Simulation summary

| compound | space group | functional | enthalpy of formation [eV/atom] |
|---|---|---|---|
| CH$_2$I$_2$ | Fmm2 | r2SCAN+D4 | 0.07 |